Calculated properties

r2SCAN gives cubic Hf4CN3 (space group Pm-3m, cubic) an interband part of Im ε(ω) at a photon energy of 3 eV of 1.6 and an interband part of Im ε(ω) at a photon energy of 5 eV of 4.7.
r2SCAN+rVV10 predicts that triclinic C12H20Cl2ORuS (space group P-1, triclinic) has a volume per atom of 9.5 Å3/atom.
r2SCAN predicts that SrIr2CuGa4 (space group R-3m) has an EFG V_zz (Sr) of 0.99 ×10²¹ V/m², an asymmetry parameter of the electric field gradient at Sr of 0.00, a Sr quadrupolar coupling constant C_Q (absolute value) of 7.33 MHz, a position of the highest-frequency peak in the strontium NQR spectrum of 1.22 MHz, an EFG V_zz (Cu) of 0.37 ×10²¹ V/m² and an asymmetry parameter of the electric field gradient at Cu of 0.00.
r2SCAN+rVV10 predicts that CeSnBr6 (space group C2/m) has an effective hole mass m_h parallel to [101] of 0.67 mₑ, an effective hole mass m_h parallel to [10−1] of 1.2 mₑ and a b-axis hole effective mass of 8.0 mₑ.
HSE06 gives monoclinic MnI2·2H2O (space group C2/m, monoclinic) a calculated minimum direct band gap of 4.26 eV and a calculated SOC-corrected band gap of 4.19 eV.
r2SCAN+U predicts that NaGe2VO6 (space group C2/c) has an effective mass of holes at an angle of 5° to [10−1] of 16 mₑ, a b-axis hole effective mass of 27 mₑ and an effective mass of holes at an angle of 28° to [101] of 31 mₑ.
r2SCAN gives rhombohedral Ta2Al4C5 (space group R-3m, rhombohedral) a CIE L* of 63, an a* (CIELAB colour) of 0.00, a CIELAB b* of -9 and a C* of 9.
r2SCAN predicts that ZnMo2O7 (space group P21) has an electron DOS mass m_de of 10 mₑ, a conduction band effective density of states N_c at 300 K of 8.1e+20 per cm³, an energy separation between the two lowest conduction bands of 0.00 eV, a hole mass of 4.6 mₑ, an effective hole mass for density of states calculations of 5.7 mₑ and a N_V (300 K) of 3.4e+20 per cm³.
r2SCAN+rVV10 predicts that monoclinic Tl3CmS3 (space group P21/m, monoclinic) has an electron mass parallel to the b-axis of 0.25 mₑ, an effective electron mass at 14° to the ab-plane normal of 0.29 mₑ and an electron effective mass at 14° from the a axis of 0.58 mₑ.
r2SCAN gives tetragonal CaY3Mg4 (space group P4/mmm, tetragonal) a R at λ = 450 nm of 51 %, a R at λ = 550 nm of 52 %, a R at λ = 633 nm of 53 % and a R at λ = 650 nm of 53 %.
r2SCAN predicts that rhombohedral Sr3InAlO6 (space group R-3c, rhombohedral) has an incompressibility of 123 GPa.
r2SCAN shifted to the HSE06 gap gives KTl2AlF6 (space group Fm-3m) a refractive index n (λ → ∞) of 1.67, a high-frequency dielectric constant ε_∞ of 2.80, an index of refraction at 589 nm of 1.70, an Abbe value of 39, a threshold energy for direct absorption of 1 per micrometer of 5.86 eV and a calculated absorption edge offset above E_g of 0.00 eV.
r2SCAN predicts that tetragonal Na2SnGeO5 (space group P4/nmm, tetragonal) has an E_above_hull of 45 meV per atom, an E_coh of 4.49 eV atom⁻¹, a calculated density of 4.47 g/cm3 and a formation energy with SOC of -1.874 eV atom⁻¹.
r2SCAN + spin-orbit coupling gives tetragonal ordered AlSb0.5P0.5 (space group P-4m2, tetragonal) a spin splitting of the valence band of 0.00 meV and a conduction band spin-splitting energy of 0.00 meV.
r2SCAN predicts that orthorhombic V3WIr4 (space group Cmmm, orthorhombic) has a modulus of elasticity in shear of 144 GPa, an E-modulus of 374 GPa, a negative ratio of transverse to axial strain of 0.30, a calculated density of 16.4 g/cm3, a bulk modulus of elasticity of 305 GPa and a universal elastic anisotropy index of 0.88.
r2SCAN predicts that rhombohedral TlYbS2 (space group R-3m, rhombohedral) has an EFG V_zz (Tl) of -7.36 ×10²¹ V/m², an asymmetry parameter of the electric field gradient at Tl of 0.08, an EFG V_zz (S) of 4.31 ×10²¹ V/m², an asymmetry parameter of the electric field gradient at S of 0.05, a S quadrupolar coupling constant C_Q (absolute value) of 7.23 MHz and a position of the highest-frequency peak in the sulfur NQR spectrum of 3.62 MHz.